baddeleyite-type hafnium oxide, Hᵢ–C_O center, on O bonded to 4 Hf at 2.20 Å on average, magnetization 1 μB per cell at charge 0 and 0 μB per cell at charge -1, not the lowest-energy form at charge 0 / r2SCAN + one-dimensional multiphonon theory with HSE06 coupling (remark: one charge is never the lowest (negative U); such values missed their lab check badly, and real capture can be far faster) / direct nonradiative multiphonon electron capture cross section at T = 300 K, initial charge state 0 2.1e-21 cm²